Computed values

Formula	Space group	Case	Method	Result
Ti5Sn2N3	R-3m, no. 166	(01-18)-oriented surface	r2SCAN	energy of adsorption of CO (r²SCAN meta-GGA) -2.604 eV
ordered HgTe0.25Se0.75	I-42m, no. 121	-	r2SCAN+rVV10	density ρ 7.98 g/cm3; ΔE vs. competing phases 24 meV/atom; cohesive energy Ec 1.90 eV per atom; DOS(EF) 0.01 per eV per atom
B2 CoBe	-	(110)-oriented surface	r2SCAN	surface energy per unit area 2.7 J/m2
Co2GaGe2	P-3m1, no. 164	(0001)-oriented surface	the study of adsorption in HSE06+D4 (starting from r2SCAN's structures)	hydrogen adsorption energy E_ads at the HSE06-D4 level -0.14 eV; E_ads of CO (HSE06+D4) -1.54 eV; E_ads(H) − E_ads(CO) (HSE06+D4) 1.40 eV
PbMg7Al8O8N8	P1, no. 1	-	HSE06	net magnetization 0.0 μ_B/atom
CoNiGa2	P4/mmm, no. 123	(102)-oriented surface	r2SCAN	E_vac − EF 4.7 eV
Ca3Zn2Ge3	Cmcm	(041) surface	r2SCAN	surface energy per unit area 0.8 J/m2
DyTl	Pm-3m, no. 221	-	r2SCAN	bulk modulus B0 62 GPa
Zn2Sn2BiP3	C2, no. 5	-	r2SCAN+rVV10	theoretical min. direct gap 0.42 eV
CaGaGeH	P3m1, no. 156	-	RPA on RPBE's orbitals, for r2SCAN's lowest face	surface energy in the random phase approximation 0.72 J/m2
Al2SnO5	Cmcm, no. 63	-	HSE06	theoretical min. direct gap 5.31 eV; density ρ 4.81 g/cm3; ΔE vs. competing phases 86 meV/atom
CaPdAl	Pbcm, no. 57	neutral vacant Ca site, Ca-rich limit	r2SCAN	formation energy 2.2 eV
Ca7GeRu16O48	Cm, no. 8	-	PBEsol	net magnetization 0.0 μ_B/atom
La2B4O9	P-1, no. 2	-	HSE06	theoretical min. direct gap 6.92 eV; theoretical energy gap including spin-orbit interaction 6.91 eV; density ρ 5.00 g/cm3; ΔE vs. competing phases 5 meV/atom
AgCdGaTe3	C2221, no. 20	elements: metals	r2SCAN+rVV10	ΔE for the lowest-energy site swap of two unlike atoms 0.19 eV
MnPt4Cu3	I4/mmm	-	r2SCAN	mean atomic volume 14 Å³/atom
Sc2PtSi	Amm2, no. 38	-	LDA	bulk modulus B0 124 GPa
Sr2ScIrO6	C2/m, no. 12	(111)-oriented surface	r2SCAN	surface energy per unit area 1.5 J/m2
Nb7W	I4/mmm	-	r2SCAN	bulk modulus B0 188 GPa
YCoNi	Imma	(031) surface	r2SCAN	E_vac − EF 3.3 eV
AgCu2AsS4	I-42m, no. 121	-	r2SCAN	shear modulus 25 GPa; Young's modulus 67 GPa
Ca3WO6	P21/c	-	G0W0@r2SCAN (with r2SCAN's spin-orbit coupling added)	theoretical direct bandgap Eg,dir (G0W0 with SOC) 5.45 eV; theoretical difference between the direct and fundamental band gaps (G0W0+SOC) 0.22 eV
Ba3PdSb2	Pnma, no. 62	-	r2SCAN+rVV10	bulk modulus B0 33 GPa
KIn5S7	P21/m, no. 11	-	r2SCAN	mean atomic volume 24 Å³/atom